First-principles data

## clean W(110), band of the C-O stretch of CO bonded to Mo (the highest in wavenumber of 3 such; one mode per cell) at the reacting site after the step Mo(CO)6 → Mo(CO)5* + CO*, supercell cross-section 1.1 nm²
DFT-PBEsol results
remark: such values missed their lab check in r2SCAN+rVV10; the product may have lower forms
ν̃_harm: 2059 1/cm

## initially bare VN(100), after replacing 3.0 N per nm² by 3 Cl each, 0.67 nm^2 surface supercell
r²SCAN+rVV10 results
remark: a rebuilt layer, which a real surface needn't reach; its electronic state is in doubt
work function: 5.30 eV
work function change upon surface modification: 1.66 eV